First-principles data

Calculations on a (100) film of BaAl4 (approximately 9 Å thick) with r²SCAN+D3(BJ) yield a density of states within about 0.2 eV of the Fermi energy of 0.453 states/eV per atom.

With DFT (PBE), we obtain for Heusler FeCo2Ge (110) (space group Fm-3m) (8.0 Å thick film) a density of states within about 0.2 eV of the Fermi energy of 0.521 states/eV per atom, a spin polarization near the Fermi level of -17.87 % and a max. atomic spin moment ms of 3.019 μ_B.

Calculations on GaSb (space group I-4m2) with DFT (PBEsol) yield a density of states within about 0.2 eV of the Fermi energy of 0.385 states/eV per atom and an average Fermi velocity of 12.18 10⁵ m/s.

Calculations on WC-type NbN (11-20) (5.9 Å thick film) with DFT (PBE) yield a density of states within about 0.2 eV of the Fermi energy of 0.608 states/eV per atom.

Calculations on the (001) surface of CoB (space group Pnma) (7.8 Å film) with revPBE yield a density of states within about 0.2 eV of the Fermi energy of 0.702 states/eV per atom.

With DFT (PBE), we obtain for the (001) surface of CoNiGeSi (space group P21/m) (11.7 Å film) a density of states within about 0.2 eV of the Fermi energy of 0.483 states/eV per atom.

With DFT-LDA, we obtain for a sheet of 3R-TaS2 (layer count 4) a density of states within about 0.2 eV of the Fermi energy of 0.738 states/eV per atom.

With DFT (PBEsol), we obtain for a (10-10) film of ZrGe (about 10 Å thick) (remark: doubtful) a density of states within about 0.2 eV of the Fermi energy of 0.294 states/eV per atom.

Calculations on CoNiGe2Si2 (11-20) (space group R-3m) (5.8 Å thick film) with DFT (PBE) yield a density of states within about 0.2 eV of the Fermi energy of 0.639 states/eV per atom.

Calculations on a sheet of ScNbSe4 (space group P2/m) (layer count 2) with DFT (r2SCAN) yield a density of states within about 0.2 eV of the Fermi energy of 0.147 states/eV per atom.

With DFT-LDA, we obtain for B31 RhGe (001) (9.7 Å thick film) a density of states within about 0.2 eV of the Fermi energy of 0.544 states/eV per atom.

Calculations on GeSi4C (11-20) (space group P3m1) (7.2 Å thick film) with MS2 yield a density of states within about 0.2 eV of the Fermi energy of 0.176 states/eV per atom.